First-principles data

[r2SCAN+SOC] PbOsO₃ (space group I4₁/amd): density of states within about 0.4 eV of the Fermi level = 0.530 states/eV per atom
[DFT (PBEsol)] Cd2Zn2S3Te (space group Pm), Al substituting for Zn (next to 3 S and 1 Te), 1 in 8: substitution energy = 0.54 eV
[DFT (PBEsol)] Fe₃Ir(0001) surface (space group R-3m), film thickness 4.3 Å: computed band gap = 0.00 eV
[optB86b-vdW] SnGeO₄ (space group Pmmm) (remark: doubtful: it includes the strain energy of another functional's geometry): formation energy = -1.78 eV per atom
[DFT-LDA] InSb₂Te₂Se₂ (space group P2/m): density of states within about 0.4 eV of the Fermi level = 0.353 states/eV per atom
[r2SCAN meta-GGA] SrScAg₂ (space group P4/mmm), In_Ag center, site fraction 1/16: substitution energy = -0.68 eV
[DFT-LDA] IrO₂, (100)-oriented slab, thickness of about 9 Å, with substitution of the outermost O by Se: density of states within about 0.2 eV of the Fermi level = 0.615 states/eV per atom
[r2SCAN+D3(BJ)] Ga₄TeSe₂S (space group P3m1), As_S center, site fraction 1/4 (remark: doubtful): substitution energy = 1.47 eV